We ran collision-limit rate theory on ωB97M-V//ωB97X-D3(BJ) on the protonolysis reaction Mo(NH2)Cl3(g) + NH3(g) → Mo(NH2)2Cl2(g) + HCl(g) (remark: this method missed its lab check on rates; no saddle was found, and the real rate may be far lower; the pair may be trapped as a complex) and found that its upper limit to log10 of the reaction efficiency k/k_coll at 100 °C (high-pressure limit) is -7.9, its upper limit to log10 of the reaction efficiency k/k_coll at 200 °C (high-pressure limit) is -6.2, its upper limit to log10 of the reaction efficiency k/k_coll at 300 °C (high-pressure limit) is -5.2 and its upper limit to log10 of the reaction efficiency k/k_coll at 400 °C (high-pressure limit) is -4.4. When the gas-phase ligand-exchange reaction HfH2I2 + AlH3 → HfH3I + AlH2I is calculated with collision-limit rate theory on ωB97M-V//ωB97X-D3(BJ) (remark: not checked against measurements; no saddle was found, and the real rate may be far lower; the pair may be trapped as a complex), the upper limit to log10 of the reaction efficiency k/k_coll at 100 °C (high-pressure limit) is -6.2, the upper limit to log10 of the reaction efficiency k/k_coll at 200 °C (high-pressure limit) is -4.8, the upper limit to log10 of the reaction efficiency k/k_coll at 300 °C (high-pressure limit) is -3.8 and the upper limit to log10 of the reaction efficiency k/k_coll at 400 °C (high-pressure limit) is -3.1.